Computed values

Calculations on a surface Si atom (bonded to 3 C, and to In of the adsorbate; level with the adsorbate-free surface's top heavy atom) beside reacted InMe3 (split into CH3In (on C and Si), CH3 (on Si) and CH3 (on C)) on 4H-SiC (11-20), clean (surface coverage 0.93 nm⁻²) with r2SCAN ΔSCF on r2SCAN+rVV10 geometries (remark: its lab check passed, but had no case like this; other products may be lower) yield a Si 2p3/2 BE (vs. E_vac of the adsorbate-free surface, one-point calibration to experiment) of 104.83 eV, a binding energy offset of the silicon 2p3/2 photoemission peak from the substrate's own peak of -0.70 eV, an initial-state contribution to the Si 2p3/2 core-level shift relative to the substrate peak of -0.57 eV and a Si 2p3/2 core-level shift from the substrate line (final-state part only) of -0.13 eV.

Calculations on a Si atom (bonded to 3 H and Si) of intact adsorbed Si2H6 on ZnO(0001) (wurtzite, hydroxylated, 5.6 bridging OH/nm²) (surface coverage 0.92 nm⁻²) with PBEsol ΔSCF on r2SCAN+rVV10 geometries (remark: its lab check passed, but had no case like this; the slab has an unscreened polarization field; the slab's own field lowers the top's lines by roughly 0.2 eV against the substrate's; at best metastable, as a reacted form is lower; a bond of the surface opens) yield a Si 2p3/2 BE (vs. E_vac of the adsorbate-free surface, one-point calibration to experiment) of 103.25 eV.